Computed values

Formula & Symmetry & Method & Result \\
\hline
Y2CuAu3Si4 & No. 115 & DFT-r2SCAN & Y-site V_zz 3.54 ×10²¹ V/m²; EFG asymmetry (Y) 0.21; Cu-site V_zz -1.84 ×10²¹ V/m²; EFG asymmetry (Cu) 0.00; absolute value of eQV_zz/h at the copper nucleus 9.80 MHz; highest nuclear quadrupole resonance frequency of copper 4.90 MHz \\
C3H9ClN4O7 & No. 2 & r²SCAN+rVV10 & Cl-site V_zz -1.11 ×10²¹ V/m²; EFG asymmetry (Cl) 0.80; absolute value of eQV_zz/h at the chlorine nucleus 2.19 MHz; highest nuclear quadrupole resonance frequency of chlorine 1.20 MHz \\